Calculated properties

| Compound | Space group | System | Theory | Computed bandgap [eV] | measured |
|---|---|---|---|---|---|
| BaYCuS2Te | Cmcm | - | SCAN0 | 2.1 | - |
| orthorhombic ZrBi2Cu2O4SeS | Cmcm, No. 63 | - | HSE06 | 1.2 | - |
| rhombohedral Ni3Mn3Fe | R3m, No. 160 | uniaxial strain ∥ [0001]: +0.8% | v2-sregTM | 0.0 | - |
| rhombohedral Mn2Ag2NiO6 | R3, No. 146 | external pressure of 6 GPa | r2SCAN | 1.5 | - |
| rhombohedral PbIr3Ca2 | R-3m, No. 166 | - | WC | 0.0 | - |
| orthorhombic CuAgIr4 | Amm2, No. 38 | uniaxial strain ∥ [010]: +1.2% | HSE06 | 0.0 | - |
| trigonal SnHf2S2Se4 | P3m1, No. 156 | external pressure of 2 GPa | r²SCANh | 1.1 | - |
| monoclinic Cd3PCl3 | Pm, No. 6 | lattice fixed to that of Cd3AsCl3 | optB88-vdW | 1.2 | unstrained Cd3PCl3 (phase not stated): optical gap 2.7 eV (UV-visible absorption) |
| tetragonal Cu2Li2O3 | I4_1/amd, No. 141 | - | r2SCAN | 0.0 | - |
| hexagonal Ga3ScC3 | P6_3/mmc, No. 194 | - | r²SCAN+rVV10 | 0.6 | - |
| trigonal WNbS2Se2 | P-3m1, No. 164 | - | HSE06+D3(BJ) | 0.0 | - |
| orthorhombic ZrSrO3 | Cmcm, No. 63 | external pressure of 2.5 GPa | HSE06 | 5.1 | - |
| hexagonal Pd2Ir7 | P-62m, No. 189 | lattice fixed to that of Ni7Pd2 | r2SCAN | 0.0 | - |
| orthorhombic PtV4 | Fmmm, No. 69 | external pressure of 12 GPa | r²SCAN-L | 0.0 | - |
| MAX-phase InZr2N | - | sheared by +2.25% between the [0001] and [1-100] axes | MS-B86bl | 0.0 | - |
| Heusler AlCo2Ti | Fm-3m, No. 225 | uniaxial strain ∥ [001]: +1% | PBEsol+DMFT | 0.0 | - |
| monoclinic Cu2AgFrS2 | C2/m, No. 12 | C2/m configuration, 67% heteroatomic pairs | LC-ωPBE | 7.2 | - |
| Nb2MoSe4Te2 | P-6m2 | - | r²SCAN+rVV10 | 0.0 | - |
| trigonal Bi2O3 | P31c, No. 159 | biaxially strained by -2.4% in the (0001) plane | HSE06 | 2.4 | Bi2O3 (phase not stated): band gap 2.8 eV (n-type electrode) |
| tetragonal Fe4O5 | I4/m, No. 87 | - | HSE06 | 0.0 | - |
| cubic PbPdZr | F-43m, No. 216 | lattice fixed to that of TiPdPb | r2SCAN | 0.5 | - |
| trigonal TaZrC2 | P-3m1, No. 164 | - | HSEsol | 0.0 | - |
| hexagonal Al3Co2W3 | P-62m, No. 189 | biaxially strained by -2.4% in the (11-20) plane | HSE06 | 0.0 | - |
| triclinic CoFeMg6C8 | P-1, No. 2 | - | PBEsol+DMFT | 0.0 | - |